DFT results

Task: estimate the transition-state theory on ωB97M-V//r2SCAN+rVV10 result for (cyclopentadienyl)tris(dimethylamido)hafnium adsorbed on Si(100)-(2×1), with one NH2 and one H on each dimer, and every NH2 on the same side of the row (1.18 nm² cell, gas at 10 Pa) (remark: not checked against measurements).
Answer: log10 θ_mol,eq (fractional, non-reactive) at 250 °C -7.9

Q: What does transition-state theory on rev-vdW-DF2//r2SCAN+rVV10 give for the reaction Ru(EtCp)2 → C14H17Ru* + H* (by C-H scission; Ru(EtCp)2 = bis(ethylcyclopentadienyl)ruthenium) at a full inhibitor layer of 1,2-ethanedithiol (bound by ethanedithiol → C2H5S2* + ½ H2; 6.1 per nm²), less one molecule per cell, on bare Cu(111) (1.48 nm² cell, gas at 10 Pa) (remark: not checked against measurements; assumes that the H is carried off; the inhibitors move aside, over an unknown barrier; the reference layer relaxed to a lower form; with estimated vibrations)?
A: The log10 of the net rate per site in s⁻¹ at 150 °C, ignoring competing reactions is -12.6, the log10 of the net rate per site in s⁻¹ at 250 °C, ignoring competing reactions is -10.3 and the log10 of the net rate per site in s⁻¹ at 350 °C, ignoring competing reactions is -8.7.

Task: estimate the transition-state theory on r2SCAN+rVV10 result for the reaction Ru(tmm)(CO)3 → Ru(tmm)(CO)2* + CO (Ru(tmm)(CO)3 = tricarbonyl(trimethylenemethane)ruthenium) at a full inhibitor layer of 1,3-diisopropylimidazol-2-ylidene (bound by IiPr + H* → C9H17N2*; 0.7 per nm²) on methylated amorphous SiO2 (a model of SiOCH), with 2.8 Si-CH3 and 1.4 OH per nm² (1.45 nm² cell, gas at 10 Pa) (remark: not checked against measurements; from a constrained structure, not a true saddle; one patch of a glass that a learned potential made; the slab may have a lower form; with estimated vibrations).
Answer: base-10 logarithm of the Arrhenius A factor for reaction from the adsorbed precursor state in s⁻¹ at 250 °C 13.1 and log10 of the rate constant from the adsorbed state in s⁻¹ at 250 °C -11.3

Task: estimate the r2SCAN+rVV10 result for the reaction Hf(NMe2)4 → HfC8H24N4(H)* (in which the surface's O-H bond parts, with what it took from the surface in brackets; Hf(NMe2)4 = tetrakis(dimethylamido)hafnium) at a full inhibitor layer of phenylphosphonic acid (bound by PhPO3H2 + OH* → PC6H5O3* + H* + H2O; 3.3 per nm²) on amorphous HfO2 with 6.7 OH per nm² (1.19 nm² cell) (remark: not checked against measurements; one patch of a glass that a learned potential made).
Answer: transition-state level, with the zero of energy at the separated reactants 0.19 eV, activation energy from the adsorbed state 1.21 eV and reaction energy with the products still adsorbed, referenced to the separated reactants -0.49 eV

Q: What does optB88-vdW//r2SCAN+rVV10 give for the reaction Hf(MeCp)2Me2 → Hf(MeCp)Me2* + MeCp* (Hf(MeCp)2Me2 = dimethylbis(methylcyclopentadienyl)hafnium) at a full inhibitor layer of aniline (bound by aniline → C6H6N* + ½ H2; 1.9 per nm²), less one molecule per cell, on Ru (0001), bare (1.57 nm² periodic slab model) (remark: not checked against measurements; from a constrained structure, not a true saddle; other bonds change too)?
A: The transition-state level, with the zero of energy at the separated reactants is -1.35 eV and the TS energy on the inhibited surface relative to that on the uninhibited surface, each at its best site is 0.68 eV.

Q: What does optB88-vdW//r2SCAN+rVV10 give for tris(cyclopentadienyl)lanthanum adsorbed on a full inhibitor layer of butanethiol (bound by BuSH → C4H9S* + ½ H2; 5.6 per nm²), less one molecule per cell, on clean TiN(100) surface (1.78 nm² periodic slab model) (remark: not checked against measurements; the reference layer relaxed to a lower form)?
A: The adsorption energy of the intact molecule, negative when bound is -1.04 eV.

Q: What does transition-state theory on r2SCAN+rVV10 give for the reaction [C6H6N]* + TaCl5 → Cl* + [C6H6N]TaCl4* at a full inhibitor layer of aniline (bound by aniline → C6H6N* + ½ H2; 2.7 per nm²) on bare W(110) (1.48 nm² cell, gas at 10 Pa) (remark: not checked against measurements; an unconfirmed saddle; with estimated vibrations)?
A: The Arrhenius E_a of the reaction from the adsorbed state at 400 °C is 0.26 eV, the base-10 logarithm of the Arrhenius A factor for reaction from the adsorbed precursor state in s⁻¹ at 400 °C is 13.2, the log10 of the rate constant from the adsorbed state in s⁻¹ at 400 °C is 11.3, the log10 of the rate constant of the reverse reaction in s⁻¹ at 400 °C is 10.2 and the base-10 logarithm of the per-site forward rate in s⁻¹ at 400 °C, assuming no reverse reaction is 4.0.